hexagonal BaAu2 in P6/mmm by DFT (r2SCAN) → formation energy -0.82 eV/atom
trigonal CaY2Te3 in P-3m1 by DFT (LDA) → formation energy -1.52 eV/atom
rhombohedral PtNi in R-3m by DFT (r2SCAN) (remark: without LO-TO splitting) → highest zone-center phonon 232 cm-1
cubic Mn2GaGe in Fm-3m by DFT-PBEsol → bulk modulus 182 GPa
rhombohedral La2SnSe in R-3m by DFT (r2SCAN) → density of states within about 0.2 eV of the Fermi level 0.342 states/eV per atom, mean Fermi velocity 3.463 10⁵ m/s
orthorhombic SnGe4Si in Imm2, at p = 4.5 GPa by QSGW → theoretical smallest direct gap 0.865 eV
tetragonal CaHfSb in P4/nmm by DFT (r2SCAN) → resistivity from phonons at 300 K (in the basal plane) 17.66 μΩ cm, resistivity from phonons at 300 K (along c) 232.2 μΩ cm, electron-phonon coupling constant λ 0.175, electrons' mean free path at 300 K 17.63 nm
CsNdO2 in R-3m, at 8 GPa by DFT (r2SCAN) (remark: without LO-TO splitting) → highest zone-center phonon 470 cm-1
tetragonal Mg6ZnGa in I4/mmm by vdW-DF-cx → density of states within about 0.2 eV of the Fermi level 0.374 states/eV per atom
orthorhombic ordered Mg0.5Hg0.25Zn0.25Te in Pmm2 by PBE0 → theoretical band gap 2.46 eV
KNbO3 in P4mm, -1% uniaxial strain along [001] by DD-r²SCANH → theoretical smallest direct gap 4.387 eV
PdNiGe2 in Pmc21 by PET-OMat-S (machine-learned potential) → formation energy -0.36 eV/atom